Simulation summary

## Cu₂AgNi₃O₆ in C2/m
DFT (PBEsol) results
remark: doubtful: it relaxed to a cell whose proportions differ from the given one's by over 8%
formation enthalpy: -0.7 eV atom⁻¹

## Ru₂Co₂NiAl₅ in Amm2
DFT (r2SCAN) results
formation enthalpy: -0.7 eV atom⁻¹

## Rh4Cu3Ag2 in Imm2
DFT (r2SCAN) results
formation enthalpy: 0.2 eV atom⁻¹

## MgBePbGeP₄ in I4̄
PET-OMat-S (machine-learned potential) results
formation enthalpy: -0.2 eV atom⁻¹

## Ti₂Rh in I4/mmm
r²SCAN+D3(BJ)-ATM results
formation enthalpy: -0.7 eV atom⁻¹

## Ba₄HfSnRu₂O₁₂ in R3̄m
MACE-MPA-0 (machine-learned potential) results
formation enthalpy: -2.4 eV atom⁻¹

## VSe₅ in Cmcm
HSE06+D3(BJ) results
remark: doubtful: it includes the strain energy of another functional's geometry
formation enthalpy: -0.4 eV atom⁻¹

## pseudobrookite-type aluminium titanate
DFT (r2SCAN) results
formation enthalpy: -3.3 eV atom⁻¹
expt.: formation enthalpy -2625.5 kJ/mol (298 K)